DFT results

Formula  Case  Method  Remark  ²⁹Si isotropic hyperfine coupling constant [MHz]  Axial component b of the ²⁹Si hyperfine tensor (A∥ = a + 2b) [MHz]
Si  gallium–vacancy pair, charge -1, spin 1, about C3v symmetry, nucleus: Si with 4 Si at 2.36 to 2.37 Å, 3.98 Å from the atom with the most spin, mean of 3 alike  HSE06  the isotropic part lacks core polarization  -10.3  -1.63